First-principles data

According to MEAM (force field), Ni₈CoFe₃ in Cmmm (biaxial ε_∥ = +1.5%, (001) plane) has an energy relative to the unstrained cell of 4.564 meV/atom and a mean in-plane stress, positive in tension of 4.240 GPa.
At the DFT-PBEsol level, PdZrSi in Pnma (biaxial ε_∥ = +4.5%, (001) plane) shows an energy relative to the unstrained cell of 59.31 meV/atom and a mean in-plane stress, positive in tension of 12.15 GPa.
At the DFT (r2SCAN) level, Pb₄SnS₂Te₃ in I4mm (+1.6% biaxial strain parallel to (001), zero out-of-plane strain) shows an energy relative to the unstrained cell of 5.773 meV/atom and a mean in-plane stress, positive in tension of 1.772 GPa.
According to DFT-PBEsol, wolframite InTaO4 in P2/c (+0.75% shear strain between [100] and [010]) has an energy relative to the unstrained cell of 0.154 meV/atom and a shear stress of 0.554 GPa.
At the MACE-MPA-0 (machine-learned potential) level, Au₂Ti in I4/mmm (strained +3.6% in shear between [100] and [001]) shows an energy relative to the unstrained cell of 5.030 meV/atom and a shear stress of 2.598 GPa.
At the rev-vdW-DF2 level, ZnPb₂O₂Cl₂ in C2/m (biaxial ε_∥ = +3%, (001) plane) shows an energy relative to the unstrained cell of 9.917 meV/atom and a mean in-plane stress, positive in tension of 2.631 GPa.
According to DFT (LDA), Na2BePbP2 in P3m1 (-1% biaxial strain in the (0001) plane) has an energy relative to the unstrained cell of 1.877 meV/atom and a mean in-plane stress, positive in tension of -1.464 GPa.
At the SevenNet-0 (machine-learned potential) level, Ni₇CoB₄ in Amm2 (under uniaxial strain of -1% in the [001] direction) shows an energy relative to the unstrained cell of 0.721 meV/atom and a uniaxial stress, positive in tension of -2.624 GPa.